Simulation summary

TaVSi (space group Pnma) by SCAN+rVV10 → DOS within ~0.4 eV of E_F 0.396 states/eV per atom
tantalum tungsten nitride Ta₃W₄N₇ (space group P6̄m2) by PBEsol → DOS within ~0.4 eV of E_F 0.407 states/eV per atom, Voigt–Reuss–Hill shear modulus 206.0 GPa, Hill-averaged Young's modulus 524.5 GPa, c11 676.9 GPa, c12 191.5 GPa, c13 245.3 GPa
iridium zinc boride Ir₂Zn₂B (space group P4/mbm), neutral Ir monovacancy, 40-atom supercell, referenced to the pure elements by PBEsol → formation energy E_f 1.68 eV
Zn₂SiO₄-V (space group Imma), Cu on the Zn site (site 2 of 3), site fraction 1/8 by r²SCAN+rVV10 → calculated energy separation between the highest filled and lowest empty states 0.784 eV
half-Heusler IrTiAs(110) surface, film 4.2 angstroms in thickness by HSE06 → valence band maximum below the vacuum level 4.26 eV
Nb-Rh compound NbRh (space group P4/mmm), (101) surface plane, film 6.8 angstroms in thickness by r²SCAN → DOS within ~0.2 eV of E_F 1.102 states/eV per atom
calcium yttrium sulfide CaYS₂ (space group P4/mmm) by HSE06 → calculated band gap E_g 0.00 eV
scandium nickel gallium germanide Sc₂Ni₄GaGe₃ (space group P4̄m2), Sn on the Ga site, site fraction 1/4 by PET-MAD-S 1.6 (machine-learned potential) → ΔE_sub 0.96 eV
Ga2AsSb (space group P21), (100) surface, 3.8 Å film by PBEsol → specific surface energy 0.46 J m⁻²
Ag2HgGeSe4 (space group I-42m), (100) surface, 14.7 Å film by HISS+SOC → valence band maximum below the vacuum level 6.70 eV
Zr2CuZn6 (space group P-3m1), (10-10) surface, 9.3 Å film by HSEsol+SOC → DOS within ~0.2 eV of E_F 0.465 states/eV per atom
Sb₃AsP₁₂ (space group R3m) by HSE06+D3(BJ) → DOS within ~0.4 eV of E_F 0.141 states/eV per atom
InAl3P2Sb2 (space group Cm) by PBEsol → bulk modulus B_0 62 GPa
zirconium nickel silicide Zr₂Ni₂Si₃ (space group P2₁/m), Ti on the Zr site (9-fold site), site fraction 1/8 by r²SCAN → length of lattice vector a 3.852 Å, b-axis length 6.386 Å, unit-cell parameter c 8.490 Å, ⟨d_NN⟩ (dopant site, 9-fold coordination) 2.834 Å, relative change in volume per atom -0.871 %
cesium magnesium thallium chloride CsMgTlCl₆ (space group P312), S on the Cl site, site fraction 1/18 by N12 → cell spin magnetic moment 1 μ_B, largest atomic spin magnetic moment 0.569 μ_B
SnGe₅C₂ (space group P1), neutral antisite Ge on the C sublattice (next to 4 Ge), 32-atom supercell, referenced to the pure elements by r²SCAN → formation energy E_f -1.39 eV
Cd₃PCl₃ (space group Pm), Li on the Cd site (site 2 of 3), site fraction 1/12 by r²SCAN → length of lattice vector a 7.036 Å, b-axis length 4.105 Å, unit-cell parameter c 7.317 Å, ⟨d_NN⟩ (dopant site, 4-fold coordination) 2.421 Å, relative change in volume per atom -0.164 %
calcium iron nitride Ca₆FeN₅ (space group P6₃/mcm), neutral antisite Fe on the Ca sublattice, 24-atom simulation cell by HSE06 → cell spin magnetic moment 10 μ_B, largest atomic spin magnetic moment 3.448 μ_B
YPdBC (space group P4/nmm), neutral B vacancy, 32-atom cell by r²SCAN → average nearest-neighbor outward relaxation at the defect site 0.023 Å, max. displacement of host atoms 0.073 Å
Al₂B₂P₃Sb (space group R3m), neutral antisite Sb on the P sublattice (site 3 of 3), 32-atom supercell, referenced to the pure elements by MACE-MPA-0 (machine-learned potential) → formation energy E_f 0.45 eV
cadmium mercury sulfide Cd₂HgS₃ (space group P3m1), neutral antisite Hg on the Cd sublattice (site 2 of 2), 24-atom supercell, referenced to the pure elements by LAK (remark: doubtful: it includes the strain energy of another functional's geometry) → formation energy E_f 1.80 eV
CuCrO2 (space group Cmcm), neutral Cr vacancy, 32-atom cell, from the pure elements by HSE06 (remark: doubtful: it includes the strain energy of another functional's geometry) → formation energy E_f 7.98 eV
Heusler AlCo₂Ti, Fe on the Co site, site fraction 1/16 by PBEsol → DOS within ~0.4 eV of E_F 0.581 states/eV per atom, spin polarization around the Fermi energy 36.36 %, cell spin magnetic moment 6.697 μ_B, largest atomic spin magnetic moment 0.557 μ_B
SrAu4Zn6 (space group P-6m2), Cd substituting for Au (9-fold site), 8.33% Cd by HSE06 → DOS within ~0.4 eV of E_F 0.329 states/eV per atom
cubic CaF₂(311) surface, film 16.3 angstroms in thickness by r²SCAN → EA 1.06 eV
Zr-Zn-In compound Zr₄ZnIn (space group C2/m), (110) surface plane, film 10.9 angstroms in thickness by HSE06 → DOS within ~0.2 eV of E_F 0.461 states/eV per atom
cubic perovskite NiKF₃ by r²SCAN (remark: doubtful: two programs disagree under PBEsol) → calculated largest eigenvalue gap in the neighborhood of the Fermi level 3.191 eV, calculated energy separation between the highest filled and lowest empty states 3.191 eV; vs experiment: band gap = 6.2 eV (cubic perovskite, approximate value)
Ru₂Ca₂BC (space group P4mm) by HISS → DOS within ~0.4 eV of E_F 0.309 states/eV per atom, ΔH_mix relative to CaRuB (P4/nmm) and CaRuC (P4/nmm) -23.44 meV/atom
tetragonal rutile SnO₂, Mn on the Sn site, site fraction 1/8 by r²SCAN → cell spin magnetic moment 3 μ_B, largest atomic spin magnetic moment 2.706 μ_B
Nb-Mo-Ga compound Nb₂MoGa₂ (space group P4/mbm), (100) surface plane, film 13.5 angstroms in thickness by r²SCAN+SOC (remark: doubtful: it includes the strain energy of another functional's geometry) → specific surface energy 2.59 J m⁻²
Hf3Zn3N (space group Fd-3m), Fe substituting for Zn (6-fold site), 1 in 12 by r²SCAN → length of lattice vector a 11.93 Å, ⟨d_NN⟩ (dopant site, 6-fold coordination) 2.560 Å, relative change in volume per atom -0.296 %
Sc3Au2Cu (space group P4/mmm), (110) surface, 4.7 Å film by SevenNet-0 (machine-learned potential) → specific surface energy 0.94 J m⁻²